At the r²SCAN+rVV10 level, a rearranged form of bare monoclinic ZrO2(001), after adsorbing 2.8 HF per nm² (1.07 nm² cell) (remark: a rebuilt layer, which a real surface needn't reach; from a provisional projection) shows a baseline mean ICOHP per surviving Zr–O back bond, prior to modification, surface Zr that goes on to bond 1 added F of -4.70 eV and a back-bond strength as mean ICOHP after modification, intact Zr–O bonds of surface Zr bonded to 1 added F of -4.19 eV.

At the HSE06 ΔSCF on r²SCAN geometries level, a pair made of a substitutional S impurity and a substitutional Be impurity (S_C–Be_C) in diamond (C) (charge 0, atom: C with 3 C at 1.51 to 1.52 Å and 1 Be at 1.61 Å, 1.6 Å from the defect) (remark: such values missed their lab check; one k-point can split like atoms by about 0.3 eV) shows a C 1s core-level binding energy shift from the defect-free crystal of -2.29 eV.

At the r²SCAN+rVV10 with HSE06 band edges + a hydrogenic model with r²SCAN's band mass level, an Al-on-Mg substitution (Al_Mg) in ZnMgSe₂ (space group P-4m2) (ordered alloy) (remark: the host's gap may be too narrow; this method missed its lab check) shows an ε(+1/0) − E_v of 2.90 eV and an E_c − ε(+1/0) of 0.04 eV.

At the PBEsol on r²SCAN geometries level, substitutional Ge on the Ru site in amorphous Ru₅₀Zr₅₀ (site average) (remark: not checked against measurements; a learned potential made the glass; sites were chosen for an easy hop of the host's atom) shows an E_b(solute–V_Ru), neighbouring pair, positive for attraction of 0.07 eV and a vacancy exchange barrier with a neighboring Ru vacancy of 1.17 eV.

According to r²SCAN + T-matrix and Boltzmann transport, N at an interstitial site (Nᵢ) in beta-Ga₂O₃ (space group C2/m) (charge state q = 0, spin S = 1/2, defect density 1×10²⁰ cm⁻³) (remark: this method missed its lab check; leaves out scattering by the defect's spin or reorientation; the longest shear waves are probably too slow) has a mean inverse phonon lifetime at 1 THz from defect-induced force-constant changes alone of 0.21 ns⁻¹.

At the harmonic transition-state theory on r²SCAN+rVV10//rev-vdW-DF2 level, the elementary step NH₃(ads) + Br(ads) → NH₂(ads) + HBr(ads) on ScSi(010) (Sc/Si termination, axes c < a < b) (remark: the same calculation in rev-vdW-DF2 missed its lab check on barriers) shows a base-10 logarithm of the per-site reverse rate constant in s⁻¹ at 300 °C and unit coverages of 7.2.

At the RPBE level, Al/Au(111) (single adatom, 1.5% biaxial tensile strain) (remark: not checked against measurements; the adatom is metastable, as it's lower once it enters or rearranges the surface) shows a hopping diffusion barrier E_hop along the lowest-barrier direction of 0.088 eV and an adatom–substrate atom exchange barrier of 0.034 eV.

At the r²SCAN with HSE06 band edges level, Pd at an interstitial site (Pdᵢ) in macedonite (TiPbO₃) (remark: a lower state may be missing; a charge may not be stable) shows a zero-phonon line (ZPL) for hole capture at q = +1 of 1.99 eV, a lattice relaxation energy for hole capture by the +1 charge state of 1.00 eV, an average vibrational quantum for hole capture by a center of charge +1 of 60 meV, a lower bound to the Huang-Rhys S factor for hole capture at a centre in charge state +1 of 16.7, a classical nonradiative hole-trapping barrier (defect charge +1 before capture) of 0.25 eV and an emission linewidth at 300 K for hole capture by the +1 charge state of 0.63 eV.

At the r²SCAN + transition-state theory level, interstitial H in amorphous In-Ge oxide (In:Ge = 5:1) (155-atom sample no. 3) (remark: a learned potential made the glass; the activation energy is too high, to judge by measurements on In-Ga-Zn oxides) shows an activation energy for defect diffusion (charge +1, 100–400 °C) of 1.13 eV and a log10 of the diffusion pre-exponential factor D_0 in cm²/s, charge state +1, 100 to 400 °C of -1.3.

According to HSE06 on r²SCAN geometries, an O atom (bonded to 1 In and 3 Zn; to 1 In and 4 Zn without the defect; 3.80 Å from the defect) at an O vacancy with one H 4.1 Å away (charge -1; as H on metal; the missing O was bonded to 1 In and 3 Zn; the metals nearest to the vacant site are In at 1.4 Å, Zn at 1.8 Å, Zn at 2.1 Å, Zn at 2.7 Å and Zn at 3.3 Å) in amorphous In-Zn oxide (In:Zn = 1:3) (remark: such values missed their lab check; a learned potential made the glass; it may ionize in a larger cell; metals trap two of the electrons, and in HSE06 such forms are almost never as stable as charge +1) has a ¹⁷O NMR quadrupolar coupling parameter C_Q of 2.44 MHz.

At the RPBE on rescaled r²SCAN geometries level, O bound to the N vacancy in TaTiN₂ (space group I4₁/amd) (O adjacent to 3 Ta, 3 Ti, 2 N (vacancy creation included, O₂(g) reservoir, removed N to the pure element)) (remark: not checked against measurements; the real crystal is probably full of vacancies, unlike this ideal one) shows a heat of solution without zero-point correction of -1.35 eV and a dissolution energy with r2SCAN zero-point correction of -1.33 eV.

At the r2SCAN level, dissolved K in Ni3Si (space group Pm-3m) (rich limits set by the pure elements or spontaneous vacancies, ignoring other compounds) (remark: this method missed its lab check; this route is in doubt) shows a Q (V_Ni mechanism, equilibrium, Ni-rich, from the most stable site) of 4.02 eV and a Q (V_Ni mechanism, equilibrium, Si-rich, from the most stable site) of 1.49 eV.

At the LAK with a full core hole on r²SCAN geometries level, an O atom (neighbours Ga at 1.86 Å (which has 4 O), In at 2.09 Å (5 O), In at 2.12 Å (6 O)) in In-Ga-O in the amorphous phase (In:Ga at. ratio 1:1) (undefected host, quenched structure no. 8, broadening width 1 eV, energies corrected to reproduce the experimental peak in ZnO) (remark: not checked against measurements; a learned potential made the glass) shows a σ_peak (O K-edge absorption, 1st of 4 peaks) of 1.02 Mb, an O K-edge absorption cross section at the 2nd of 4 peaks of 0.90 Mb, an O K-edge XANES peak cross-section (peak 3 of 4) of 0.53 Mb and a peak absorption cross section σ_peak at the oxygen K edge (4th peak out of 4) of 0.34 Mb.

According to r2SCAN, interstitial oxygen in amorphous indium gallium zinc oxide (In:Ga:Zn = 4:1:1) (at a site where it rests at charge 0 as a peroxide ion, with O bonded to Ga at 2.00 Å, In at 2.26 Å, Zn at 2.30 Å, and O bonded to Zn at 1.99 Å, Ga at 2.03 Å, In at 2.28 Å) (remark: a learned potential made the glass; not checked against measurements, and a related check on crystals missed; one site in one model; includes a lasting rearrangement of the glass) has an ε(0/−2) − E_v of 0.48 eV.

According to DD-PBE0 on HSE06 geometries, Al on Si's site next to B on Si's site in Si2N2O (space group Cmc21) (charge -1, spin 1/2, about C1 symmetry, nucleus: B with 1 O at 1.46 Å and 3 N at 1.57 to 1.62 Å, part of the defect, 1.62 Å from the atom with the most spin) has an a_iso(¹¹B) of -15.7 MHz, a ¹¹B anisotropic hyperfine constant b (A∥ = a + 2b) of 2.28 MHz, a ¹¹B quadrupolar coupling constant C_Q of 0.58 MHz and an integrated spin magnetization in the atom's Voronoi volume of -0.011 electrons.

At the HSE06 level, a pair made of a Ge-on-La substitution and a Ge-on-La substitution (Ge_La–Ge_La) in A-type La₂O₃ (charge +1, spin 1/2, about C1 symmetry, nucleus: La with 7 O at 2.34 to 2.76 Å, 3.44 Å from the atom with the most spin, mean of 2 alike) (remark: this charge is never the stable one; the isotropic part lacks core polarization) shows an eigenvalue of the ¹³⁹La hyperfine interaction tensor with the smallest absolute value of 14.0 MHz, an intermediate-magnitude principal value of the HFC tensor A(¹³⁹La) of 15.6 MHz and an eigenvalue of the ¹³⁹La hyperfine interaction tensor with the largest absolute value of 20.6 MHz.